DFT results

elemental silicon-I, substitutional chromium (CrSi), charge -1, spin 3/2, about C3v symmetry, nucleus: Si with 4 Si at 2.34 to 2.36 Å, 5.86 Å from the atom with the most spin, mean of 3 alike; DD-PBE0 on HSE06 geometries; site spin magnetisation (Voronoi-cell integration) 0.007 electrons
4H-carborundum in P63mc, fluorine–vacancy complex (FC–VC), 4H polytype, charge +2, spin 1/2, on the quasi-cubic site of C and the quasi-cubic site of C, about C1 symmetry, nucleus: Si with 3 C at 1.87 to 1.90 Å and 1 Si at 2.65 Å, with the most spin; PBEsol on HSE06 geometries; site spin magnetisation (Voronoi-cell integration) 0.225 electrons